First-principles data

NH-decorated oxygen vacancy close to the a-SiO₂/a-InGaZnO₄ interface in model 2, within non-crystalline InGaZnO₄, 1.3 Å from interface no. 2 / HSE06 (remark: one site in one model; the passivant doesn't stay bonded at the defect; the defect moves or rebonds away from this site; includes a wider rearrangement of the stack; an unsure charge correction; this method missed its lab check) / transition level above valence band of amorphous InGaZnO4 (+6/+5) 1.47 eV
C_O point defect close to the interface of amorphous Al₂O₃ on amorphous InGaZnO₄, within non-crystalline InGaZnO₄, 0.1 Å from interface no. 2 / r²SCAN (remark: one site in one model; one charge is only metastable; the same calculation in HSE06 missed its lab check) / transition level above valence band of amorphous InGaZnO4 (0/-1) 2.69 eV
O_i near the a-HfO₂/a-InGaZnO₄ interface, interface 2, 0.8 Å into a-HfO₂, bonds to 1 Hf + 1 In + 1 O (q = 0) and to 3 Hf + 1 In (q = -2) / HISS (remark: one site in one model; not converged with the cell's size; the same calculation in HSE06 missed its lab check) / transition level above valence band of amorphous InGaZnO4 (0/-2) 2.74 eV